Simulation summary

1. monoclinic O2Zr, (F_i + Cl_O) complex, charge +1, spin 1/2, on the O site with 3 Zr at a mean 2.09 Å, about C1 symmetry, nucleus: Zr with 7 O at 2.06 to 2.26 Å, 2.26 Å from the atom with the most spin: HSE (remark: this charge is never the stable one; the isotropic part lacks core polarization) ⁹¹Zr anisotropic hyperfine coupling constant b (A∥ = a + 2b) 0.44 MHz
2. HfO4Zr in Pc, No. 7, (Va_O + W_Hf) complex, polar orthorhombic phase, Hf and Zr in alternate (001) planes, charge 0, spin 1, on the O site with 2 Hf and 2 Zr at a mean 2.19 Å, about C1 symmetry, nucleus: Zr with 6 O at 2.07 to 2.21 Å, 3.33 Å from the atom with the most spin: HSE (remark: hardly checked against measurements for such a metal; the isotropic part lacks core polarization) ⁹¹Zr anisotropic hyperfine coupling constant b (A∥ = a + 2b) 1.26 MHz